Computed values

Compound & System & Method & Center-to-ligand d_min(Cr–C) [angstrom] & Longest Cr–C distance from the central atom to a ligand [angstrom] & Cr-N internuclear distance [angstrom] & Smallest ∠(C–Cr–C) [°] & Widest angle at chromium between two Cr–C bonds [°] & C-Cr-N bond angle (min.) [°] \\
\hline
gaseous Cr(CO)5(NH3) & name: amminepentacarbonylchromium & ωB97X-D3(BJ) & 1.852 & 1.904 & 2.215 & 89 & 179 & 90 \\